Simulation summary

ZB gallium monoarsenide, complex formed by a Ga antisite on the As site and an As antisite on the Ga site, charge -1, spin 1/2, about C3v symmetry, nucleus: As with 3 Ga at 2.46 Å and 1 As at 2.52 Å, with the most spin, mean of 3 alike by DD-PBE0 on HSE06 geometries (remark: this charge is never the stable one; the isotropic part lacks core polarization) → Fermi contact hyperfine constant of ⁷⁵As 236 MHz, ⁷⁵As anisotropic HFCC (A∥ − A_iso)/2 40.4 MHz